Calculated properties

| compound | case | theory | remark | charge state at the electrode Fermi level [e] | change in the electrode's Bader electron count caused by the defect | q_B(Mg), the net Bader charge [e] | minimum bond length at the Mg atom (Mg–O bond) [Å] |
|---|---|---|---|---|---|---|---|
| Mg on Al's site in a stack of amorphous Al2O3 between Mo(110) electrodes with 6.2 more O per nm² | 9.4 Å from the electrode's outer plane at interface 2, in the amorphous Al2O3, at a site bonded to 4 O, 8.9×10¹³ per cm² | r²SCAN | one site in one model | -1 | -0.45 | 1.74 | 1.850 |